Simulation summary

crystal & space group & system & measured & theory & remark & result \\
\hline
BaGe2NbN5 & R3m & - & - & r2SCAN & - & volumetric mass density 6.07 g/cm^3; energy relative to competing phases 35 meV atom⁻¹; cohesive energy (E$_{coh}$) 5.14 eV/atom \\
WVCaSrO$_{6}$(121) & P$\bar{1}$ & - & - & r2SCAN & - & surface energy σ 1.49 J/m2 \\
BaIrTe3 & P21/c & - & - & r2SCAN & - & formation energy per atom -0.98 eV/atom \\
Ti$_{2}$SiO$_{6}$ & I$\bar{4}$ & - & - & r²SCAN+rVV10 & - & net magnetization 0.00 μB per atom \\
Y$_{2}$Ge & Pmma & - & - & r2SCAN & - & average volume per atom 26.3 Å³/atom \\
Li$_{2}$Si$_{2}$O$_{5}$ & Ccc2 & - & - & r2SCAN & - & theoretical E$_{g}$ (direct) 6.05 eV \\
FeMnN$_{2}$ & I$\bar{4}$2d & - & - & PBEsol & - & formation energy per atom -0.34 eV/atom \\
MoMn3As3 & P2/m & - & - & r²SCAN+rVV10 & - & formation energy per atom -0.35 eV/atom \\
RuAu$_{2}$O$_{5}$ & Imma & - & - & r2SCAN & - & largest local moment 0.58 μ_B; μ$_{0M}$ 0.00 T; min(E$_{non}$-FM) − E$_{FM}$ -55 meV per magnetic atom \\
Ga$_{2}$Mn$_{2}$Li$_{3}$Te$_{7}$ & C2 & - & - & r2SCAN & - & net magnetization 0.64 μB per atom \\
Rh$_{3}$Fe$_{2}$Sr$_{2}$B$_{4}$ & Fmmm & double counting: fixed, bands: r2scan, kelvin: 600 & - & r²SCAN+DMFT at 600 K with a fixed double counting & - & minimum of the magnetic-ion character at the VBM and at the CBM (DMFT, 0 if gapless or if the gap is set by a wide band) 0.00 % \\
SnK$_{2}$O$_{3}$ & Pnma & - & - & QSGW with the vertex & - & quasiparticle band gap from QSGW including vertex corrections 6.12 eV; E$_{g}$^dir (QSGW + vertex) 6.12 eV \\
AlPS$_{4}$(010) & I222 & - & - & r²SCAN+rVV10 & - & surface energy σ 0.13 J/m2 \\
ZrNF & F-43m & - & - & HSE06 & - & theoretical E$_{g}$ 4.62 eV \\
Mn$_{11}$V$_{3}$Nb$_{4}$ & P4/mmm & - & - & PBEsol & the magnetic order is undecided & largest local moment 1.37 μ_B; μ$_{0M}$ 0.03 T; magnitude of the spin polarisation P at the Fermi energy 4 %; min(E$_{non}$-FM) − E$_{FM}$ -2 meV per magnetic atom \\
NiF$_{2}$ & Pbcn & - & NiF2 (P42/mnm): band gap 9.0 eV & HSE06 & - & theoretical E$_{g}$ 6.08 eV \\
Cs6CdBr6Cl2 & Fm-3m & - & - & r²SCAN+rVV10 & - & formation energy per atom -1.89 eV/atom \\
YNaS$_{2}$(10$\bar{1}$4) & R$\bar{3}$m & - & - & r2SCAN & - & ionisation energy 5.40 eV \\
AlGa$_{2}$Ho$_{4}$Si$_{2}$ & Amm2 & - & - & r2SCAN & 4f moments left out; the magnetic order is undecided & largest local moment 0.06 μ_B; μ$_{0M}$ 0.00 T; magnitude of the spin polarisation P at the Fermi energy 6 %; min(E$_{non}$-FM) − E$_{FM}$ 3 meV per magnetic atom \\
Y2Cu3As4 & P4/nmm & - & - & PET-MAD, harmonic, on a structure that the potential relaxed and DFT didn't & - & lowest Γ-point optical phonon frequency from a machine-learned potential (negative if imaginary) -24 cm^-1; ML-potential frequency of the top Gamma-point phonon excluding the LO shift 235 cm^-1; phonon ω$_{min}$ over cell-doubling q (ML potential, < 0 if imaginary) -24 cm^-1; largest imaginary phonon frequency from a machine-learning potential (given as negative, 0 if none) -24 cm^-1; highest phonon wavenumber calculated with a machine-learning force field 248 cm^-1 \\
Al$_{4}$Be$_{15}$O$_{21}$ & Cm & - & - & HSE06 & - & formation energy per atom -2.90 eV/atom \\
Sr4Nd4N2H7F7 & F-43m & - & - & r2SCAN & 4f levels left out & theoretical E$_{g}$ 1.96 eV \\
In$_{2}$Fe$_{4}$O$_{9}$(0001) & P$\bar{3}$c1 & - & - & r2SCAN & - & ionisation energy 4.85 eV \\
NbMoMn$_3$P$_5$ & P3m1, no. 156 & - & - & r²SCAN+rVV10 & - & net magnetization 0.21 μB per atom \\
CsLaFe12O20 & F23 & - & - & r²SCAN+U & - & theoretical E$_{g}$ (direct) 2.91 eV \\
CsCl-type BeTi & - & - & - & r2SCAN & - & G 83 GPa; Young's modulus (Y) 205 GPa \\
Mo$_{2}$WN$_{6}$ & Pm & - & - & r2SCAN & - & formation energy per atom -0.38 eV/atom \\
SnSc$_{2}$Au$_{2}$S$_{4}$ & Cm & - & - & r²SCAN+rVV10 & - & volumetric mass density 6.52 g/cm^3; energy relative to competing phases 48 meV atom⁻¹; cohesive energy (E$_{coh}$) 4.83 eV/atom; N(E$_{F}$) 0.08 per eV per atom \\
Bi$_{2}$Au$_{3}$Rb$_{2}$Cs & R$\bar{3}$m & - & - & r2SCAN & - & average volume per atom 35.5 Å³/atom \\
HfLa$_{2}$O$_{5}$ & P2$_{1}$/c & - & - & r2SCAN & - & net magnetization 0.00 μB per atom \\
SnInSiSb & R3m & - & - & r²SCAN+rVV10 & - & volumetric mass density 5.18 g/cm^3; energy relative to competing phases 138 meV atom⁻¹; cohesive energy (E$_{coh}$) 3.39 eV/atom; N(E$_{F}$) 0.01 per eV per atom \\
Al2(CN2)3 & R-3c & - & - & r²SCAN+rVV10 & - & volumetric mass density 2.51 g/cm^3; energy relative to competing phases 58 meV atom⁻¹; cohesive energy (E$_{coh}$) 5.97 eV/atom \\